{"compound": "amorphous Ga-Zn oxide (Ga:Zn = 1:5)", "system": "O atom (bonded to 1 Ga and 2 Zn; 3.68 Å from the defect) at an O vacancy with one H 2.5 Å away (charge -1; as H on metal; the missing O was bonded to 1 Ga and 3 Zn; the metals nearest to the vacant site are Ga at 1.6 Å, Zn at 1.6 Å, Zn at 1.7 Å, Zn at 2.5 Å and Ga at 3.2 Å)", "method": "HSE06 on r²SCAN geometries", "remark": "such values missed their lab check; a learned potential made the glass; metals trap two of the electrons, and in HSE06 such forms are almost never as stable as charge +1", "quadrupole coupling C_Q of ¹⁷O [MHz]": 5.36}
{"compound": "a-GaZnO (Ga:Zn = 1:1)", "system": "O atom (bonded to 2 Ga and 1 Zn; 3.14 Å from the defect) at an O vacancy (charge 0; the missing O was bonded to 2 Ga and 1 Zn; nearest metals Ga at 1.4 Å, Zn at 1.9 Å, Ga at 2.0 Å, Ga at 3.3 Å and Ga at 3.4 Å)", "method": "HSE06 on r²SCAN geometries", "remark": "such values missed their lab check; a learned potential made the glass", "quadrupole coupling C_Q of ¹⁷O [MHz]": 5.12}
{"compound": "amorphous phase of In-Ga-Zn-O with 1:1:2 cation stoichiometry", "system": "O atom (bonded to 1 In, 1 Ga and 2 Zn at 1.87 to 2.16 Å), quenched sample no. 8, free of defects", "method": "r²SCAN with semicore states", "remark": "such values missed their lab check; a learned potential made the glass; the sign means little, as η is near 1", "quadrupole coupling C_Q of ¹⁷O [MHz]": 3.11}
{"compound": "amorphous phase of In-Ga-Zn-O with 2:3:1 cation stoichiometry", "system": "O atom (bonded to 2 Ga; 3.34 Å from the defect) at interstitial H (charge +1; as a hydroxyl; nearest metals Ga at 2.5 Å, In at 2.7 Å, In at 2.9 Å, Zn at 3.1 Å and Ga at 3.1 Å)", "method": "HSE06 on r²SCAN geometries", "remark": "such values missed their lab check; a learned potential made the glass", "quadrupole coupling C_Q of ¹⁷O [MHz]": -5.60}
{"compound": "amorphous phase of In-Ga-Zn-O with 4:1:1 cation stoichiometry", "system": "O atom (neighbours In at 2.01 Å (which has 5 O), In at 2.05 Å (6 O), In at 2.24 Å (5 O); 3.49 Å from the defect) at an O vacancy holding one H (charge -1; as H on metal; the missing O was bonded to 3 In; nearest metals In at 2.0 Å, In at 2.1 Å, In at 2.3 Å, In at 3.1 Å and In at 3.3 Å)", "method": "HSE06 on r²SCAN geometries", "remark": "such values missed their lab check; a learned potential made the glass; metals trap two of the electrons, and in HSE06 such forms are almost never as stable as charge +1; includes a lasting rearrangement of the glass", "quadrupole coupling C_Q of ¹⁷O [MHz]": -5.75, "field-gradient asymmetry η": 0.72}
{"compound": "amorphous In-Ga-Zn oxide (In:Ga:Zn = 1:3:6)", "system": "O atom (bonded to 1 In, 1 Ga and 1 Zn; 2.85 Å from the defect) at an O vacancy holding one H (charge +1; as H on metal; the missing O was bonded to 1 Ga and 3 Zn; nearest metals Zn at 1.8 Å, Zn at 1.8 Å, Zn at 2.7 Å, Zn at 2.9 Å and Ga at 2.9 Å)", "method": "LAK on r²SCAN geometries", "remark": "such values missed their lab check; a learned potential made the glass; includes a lasting rearrangement of the glass", "quadrupole coupling C_Q of ¹⁷O [MHz]": 5.50}
{"compound": "a-GaZnO (Ga:Zn = 2:1)", "system": "O atom (bonded to 2 Ga and 1 Zn; 3.20 Å from the defect) at an O vacancy holding one H (charge +1; as H on metal; the missing O was bonded to 2 Ga and 1 Zn; nearest metals Zn at 1.9 Å, Ga at 2.0 Å, Ga at 2.5 Å, Ga at 3.1 Å and Ga at 3.2 Å)", "method": "LAK on r²SCAN geometries", "remark": "such values missed their lab check; a learned potential made the glass; the sign means little, as η is near 1", "quadrupole coupling C_Q of ¹⁷O [MHz]": 4.80}
{"compound": "a-InGaO (In:Ga = 1:5)", "system": "O atom (bonded to 1 In and 2 Ga at 1.83 to 2.25 Å), quenched sample no. 6, free of defects", "method": "r²SCAN with semicore states", "remark": "such values missed their lab check; a learned potential made the glass", "quadrupole coupling C_Q of ¹⁷O [MHz]": -5.03}
{"compound": "low-density non-crystalline InGaZnO4 (mass density 4.75 g/cm³)", "system": "O atom (bonded to 2 In and 2 Ga; 3.13 Å from the defect) at an O vacancy holding one H (charge -1; as H on metal; the missing O was bonded to 3 In; nearest metals In at 1.7 Å, In at 1.7 Å, In at 2.2 Å, Zn at 3.1 Å and Zn at 3.3 Å)", "method": "LAK on r²SCAN geometries", "remark": "such values missed their lab check; a learned potential made the glass; it may ionize in a larger cell; metals trap two of the electrons, and in HSE06 such forms are almost never as stable as charge +1", "quadrupole coupling C_Q of ¹⁷O [MHz]": 2.01}
{"compound": "amorphous In-Ga oxide (In:Ga = 1:2)", "system": "O atom (bonded to 1 In and 2 Ga; 2.69 Å from the defect) at an O vacancy holding one H (charge -1; as H on metal; the missing O was bonded to 3 Ga; nearest metals Ga at 1.6 Å, In at 2.2 Å, Ga at 2.3 Å, Ga at 2.9 Å and Ga at 3.4 Å)", "method": "r2SCAN meta-GGA", "remark": "such values missed their lab check; a learned potential made the glass; metals trap two of the electrons, and in HSE06 such forms are almost never as stable as charge +1; the sign means little, as η is near 1", "quadrupole coupling C_Q of ¹⁷O [MHz]": -5.60, "field-gradient asymmetry η": 0.92}
{"compound": "amorphous In-Zn oxide (In:Zn = 1:2)", "system": "O atom (bonded to 3 In and 1 Zn at 1.89 to 2.36 Å), defect-free, quenched sample 5", "method": "LAK on r²SCAN geometries", "remark": "such values missed their lab check; a learned potential made the glass", "quadrupole coupling C_Q of ¹⁷O [MHz]": 1.19}
{"compound": "amorphous phase of In-Ga-Zn-O with 1:2:1 cation stoichiometry", "system": "O atom (bonded to 1 In, 1 Ga and 2 Zn; to 1 In, 1 Ga and 1 Zn without the defect; 3.64 Å from the defect) at an O vacancy (charge 0; the missing O was bonded to 2 In, 1 Ga and 1 Zn; nearest metals Zn at 1.7 Å, In at 2.1 Å, In at 2.1 Å, Ga at 2.5 Å and In at 3.3 Å)", "method": "LAK on r²SCAN geometries", "remark": "such values missed their lab check; a learned potential made the glass", "quadrupole coupling C_Q of ¹⁷O [MHz]": 1.82}
{"compound": "amorphous In-Ga-Zn oxide (In:Ga:Zn = 5:1:6)", "system": "O atom (bonded to 1 In and 2 Zn; to 1 In and 3 Zn without the defect; 2.52 Å from the defect) at an O vacancy (charge +2; the missing O was bonded to 2 In and 1 Ga; nearest metals Ga at 1.8 Å, In at 2.4 Å, In at 2.6 Å, Zn at 3.2 Å and In at 3.5 Å)", "method": "HSE06 on r²SCAN geometries", "remark": "such values missed their lab check; a learned potential made the glass; the sign means little, as η is near 1", "quadrupole coupling C_Q of ¹⁷O [MHz]": 5.14}
{"compound": "a-InGaO (In:Ga = 3:1)", "system": "O atom (bonded to 2 In and 1 Ga; 2.98 Å from the defect) at an O vacancy holding one H (charge +1; as H on metal; the missing O was bonded to 3 In and 1 Ga; nearest metals In at 2.1 Å, In at 2.1 Å, Ga at 2.4 Å, In at 2.6 Å and In at 3.6 Å)", "method": "LAK on r²SCAN geometries", "remark": "such values missed their lab check; a learned potential made the glass", "quadrupole coupling C_Q of ¹⁷O [MHz]": 5.46}
{"compound": "amorphous In-Zn oxide (In:Zn = 2:1)", "system": "O atom (bonded to 4 Zn; to 1 In and 3 Zn without the defect; 2.70 Å from the defect) at interstitial H (charge -1; as a hydroxyl; nearest metals Zn at 2.4 Å, Zn at 2.6 Å, In at 2.7 Å, In at 2.8 Å and In at 2.8 Å)", "method": "r2SCAN meta-GGA", "remark": "such values missed their lab check; a learned potential made the glass; it may ionize in a larger cell; metals trap two of the electrons, and in HSE06 such forms are almost never as stable as charge +1", "quadrupole coupling C_Q of ¹⁷O [MHz]": -2.32, "field-gradient asymmetry η": 0.36}
{"compound": "amorphous phase of In-Ga-Zn-O with 10:1:1 cation stoichiometry", "system": "O atom (bonded to 3 In and 1 Ga at 1.86 to 2.28 Å), quenched sample no. 7, free of defects", "method": "LAK on r²SCAN geometries", "remark": "such values missed their lab check; a learned potential made the glass", "quadrupole coupling C_Q of ¹⁷O [MHz]": -2.14}
{"compound": "a-InZnO (In:Zn = 5:1)", "system": "O atom (bonded to 3 In and 1 Zn; 2.47 Å from the defect) at an O vacancy holding one H (charge +1; as H on metal; the missing O was bonded to 3 In; nearest metals In at 2.0 Å, In at 2.0 Å, In at 2.2 Å, Zn at 3.3 Å and In at 3.6 Å)", "method": "HSE06 on r²SCAN geometries", "remark": "such values missed their lab check; a learned potential made the glass", "quadrupole coupling C_Q of ¹⁷O [MHz]": -2.70}
{"compound": "amorphous phase of In-Ga-Zn-O with 1:3:2 cation stoichiometry", "system": "O atom (bonded to 1 In, 2 Ga and 1 Zn; 2.70 Å from the defect) at an O vacancy (charge 0; the missing O was bonded to 1 In and 2 Ga; nearest metals Ga at 1.6 Å, Ga at 1.8 Å, In at 2.5 Å, Ga at 3.0 Å and Zn at 3.2 Å)", "method": "HSE06 on r²SCAN geometries", "remark": "such values missed their lab check; a learned potential made the glass", "quadrupole coupling C_Q of ¹⁷O [MHz]": -2.92}
{"compound": "a-InGaO (In:Ga = 2:1)", "system": "O atom (bonded to 3 In and 1 Ga at 1.91 to 2.47 Å), quenched sample no. 6, free of defects", "method": "LAK on r²SCAN geometries", "remark": "such values missed their lab check; a learned potential made the glass", "quadrupole coupling C_Q of ¹⁷O [MHz]": 1.94}
{"compound": "a-GaZnO (Ga:Zn = 1:2)", "system": "O atom (bonded to 4 Zn; 3.66 Å from the defect) at an O vacancy holding one H (charge +1; as H on metal; the missing O was bonded to 1 Ga and 3 Zn; nearest metals Ga at 1.7 Å, Zn at 2.2 Å, Zn at 2.3 Å, Zn at 2.6 Å and Zn at 3.4 Å)", "method": "r2SCAN meta-GGA", "remark": "such values missed their lab check; a learned potential made the glass", "quadrupole coupling C_Q of ¹⁷O [MHz]": 3.97, "field-gradient asymmetry η": 0.14}
{"compound": "amorphous phase of In-Ga-Zn-O with 3:2:1 cation stoichiometry", "system": "O atom (bonded to 1 In and 2 Ga at 1.86 to 2.27 Å), quenched sample no. 8, free of defects", "method": "r²SCAN with semicore states", "remark": "such values missed their lab check; a learned potential made the glass", "quadrupole coupling C_Q of ¹⁷O [MHz]": 5.37}
{"compound": "amorphous phase of In-Ga-Zn-O with 2:1:3 cation stoichiometry", "system": "O atom (bonded to 2 In, 1 Ga and 1 Zn; to 1 In, 1 Ga and 1 Zn without the defect; 2.76 Å from the defect) at an O vacancy (charge +2; the missing O was bonded to 3 In and 1 Zn; nearest metals In at 2.3 Å, In at 2.3 Å, In at 2.4 Å, Zn at 2.8 Å and Zn at 3.3 Å)", "method": "HSE06 on r²SCAN geometries", "remark": "such values missed their lab check; a learned potential made the glass", "quadrupole coupling C_Q of ¹⁷O [MHz]": 4.06}
{"compound": "amorphous In-Ga-Zn oxide (In:Ga:Zn = 5:1:3)", "system": "O atom (of a hydroxyl; neighbours In at 2.12 Å (which has 5 O), In at 2.25 Å (6 O), In at 2.44 Å (6 O); H at 1.042 Å; 1.04 Å from the defect) at interstitial H (charge +1; as a hydroxyl; nearest metals In at 2.6 Å, In at 2.6 Å, In at 2.7 Å, In at 2.7 Å and In at 2.8 Å)", "method": "r2SCAN meta-GGA", "remark": "such values missed their lab check; a learned potential made the glass", "quadrupole coupling C_Q of ¹⁷O [MHz]": 3.52, "field-gradient asymmetry η": 0.39}
{"compound": "amorphous phase of In-Ga-Zn-O with 2:1:2 cation stoichiometry", "system": "O atom (bonded to 2 Ga and 2 Zn; to 1 In, 1 Ga and 2 Zn without the defect; 2.58 Å from the defect) at an O vacancy holding one H (charge +1; as H on metal; the missing O was bonded to 2 Ga and 1 Zn; nearest metals Ga at 1.7 Å, Zn at 2.1 Å, Ga at 2.8 Å, Zn at 2.9 Å and In at 3.4 Å)", "method": "r2SCAN meta-GGA", "remark": "such values missed their lab check; a learned potential made the glass; includes a lasting rearrangement of the glass", "quadrupole coupling C_Q of ¹⁷O [MHz]": 3.47, "field-gradient asymmetry η": 0.44}
{"compound": "amorphous phase of In-Ga-Zn-O with 2:1:1 cation stoichiometry", "system": "O atom (bonded to 2 In and 2 Ga; to 1 In and 2 Ga without the defect; 2.59 Å from the defect) at an O vacancy with one H 2.3 Å away (charge -1; as H on metal; the missing O was bonded to 1 In and 2 Ga; the metals nearest to the vacant site are Ga at 1.7 Å, In at 1.7 Å, Ga at 2.2 Å, Zn at 3.2 Å and In at 3.2 Å)", "method": "LAK on r²SCAN geometries", "remark": "such values missed their lab check; a learned potential made the glass; it may ionize in a larger cell; metals trap two of the electrons, and in HSE06 such forms are almost never as stable as charge +1; the sign means little, as η is near 1", "quadrupole coupling C_Q of ¹⁷O [MHz]": 2.66}
{"compound": "Ga2O3 in the amorphous phase", "system": "O atom (bonded to 3 Ga; 3.69 Å from the defect) at an O vacancy holding one H (charge +1; as H on metal; the missing O was bonded to 3 Ga; nearest metals Ga at 1.8 Å, Ga at 2.1 Å, Ga at 2.4 Å, Ga at 3.2 Å and Ga at 3.5 Å)", "method": "r2SCAN meta-GGA", "remark": "such values missed their lab check; a learned potential made the glass", "quadrupole coupling C_Q of ¹⁷O [MHz]": 5.47, "field-gradient asymmetry η": 0.31}
{"compound": "a-GaZnO (Ga:Zn = 5:1)", "system": "O atom (bonded to 3 Ga; 3.75 Å from the defect) at an O vacancy holding one H (charge -1; as H on metal; the missing O was bonded to 2 Ga and 1 Zn; nearest metals Ga at 1.4 Å, Ga at 1.8 Å, Zn at 2.8 Å, Ga at 3.2 Å and Ga at 3.3 Å)", "method": "HSE06 on r²SCAN geometries", "remark": "such values missed their lab check; a learned potential made the glass; metals trap two of the electrons", "quadrupole coupling C_Q of ¹⁷O [MHz]": 6.79}
{"compound": "amorphous phase of In-Ga-Zn-O with 1:4:1 cation stoichiometry", "system": "O atom (bonded to 2 Ga and 1 Zn; 2.54 Å from the defect) at an O vacancy holding one H (charge -1; as H on metal; the missing O was bonded to 2 Ga and 1 Zn; nearest metals Ga at 1.3 Å, Ga at 1.7 Å, Zn at 2.1 Å, Ga at 3.0 Å and Ga at 3.5 Å)", "method": "HSE06 on r²SCAN geometries", "remark": "such values missed their lab check; a learned potential made the glass; metals trap two of the electrons, and in HSE06 such forms are almost never as stable as charge +1; the sign means little, as η is near 1", "quadrupole coupling C_Q of ¹⁷O [MHz]": 5.50}
{"compound": "amorphous phase of In-Ga-Zn-O with 3:1:1 cation stoichiometry", "system": "O atom (bonded to 4 In; 2.53 Å from the defect) at an O vacancy with one H 3.4 Å away (charge -1; as H on metal; the missing O was bonded to 2 In, 1 Ga and 1 Zn; the metals nearest to the vacant site are In at 1.9 Å, In at 1.9 Å, In at 2.5 Å, Zn at 2.5 Å and Ga at 3.3 Å)", "method": "r2SCAN meta-GGA", "remark": "such values missed their lab check; a learned potential made the glass; metals trap two of the electrons, and in HSE06 such forms are almost never as stable as charge +1", "quadrupole coupling C_Q of ¹⁷O [MHz]": -3.67, "field-gradient asymmetry η": 0.56}
{"compound": "a-InGaO (In:Ga = 1:1)", "system": "O atom (bonded to 3 Ga; to 1 In and 3 Ga without the defect; 3.03 Å from the defect) at an O vacancy holding one H (charge +1; as H on metal; the missing O was bonded to 3 In and 1 Ga; nearest metals In at 2.5 Å, In at 2.5 Å, In at 2.7 Å, Ga at 2.7 Å and In at 3.0 Å)", "method": "r2SCAN meta-GGA", "remark": "such values missed their lab check; a learned potential made the glass; includes a lasting rearrangement of the glass", "quadrupole coupling C_Q of ¹⁷O [MHz]": 4.57, "field-gradient asymmetry η": 0.72}
{"compound": "amorphous In-Zn oxide (In:Zn = 1:5)", "system": "O atom (bonded to 4 Zn; 2.67 Å from the defect) at an O vacancy holding two H (charge +2; as one H on metal and a hydroxyl; the missing O was bonded to 4 Zn; nearest metals Zn at 1.9 Å, Zn at 2.0 Å, Zn at 2.2 Å, Zn at 2.4 Å and Zn at 2.7 Å)", "method": "HSE06 on r²SCAN geometries", "remark": "such values missed their lab check; a learned potential made the glass", "quadrupole coupling C_Q of ¹⁷O [MHz]": -3.22}